Compound  Symmetry  Theory  Total magnetic moment per atom [μB/atom]
NaBiTi2O6  Amm2  r²SCAN  0.00
Ti$_{3}$WRu$_{4}$  Im-3m  r²SCAN  0.00
ditellurium pentoxide  P2$_{1}$  r²SCAN  0.00
Hf$_{6}$CoTe$_{2}$  P-62m  r2SCAN+rVV10  0.00
Ti3Ru4Sb  Im-3m  r²SCAN  0.00
AcTaO4  C2/c  r²SCAN  0.00
Rb$_{3}$KTe$_{4}$  P-6m2  r²SCAN  0.00
lead(II) sulfide  P6$_{3}$/mmc  HSE06  0.00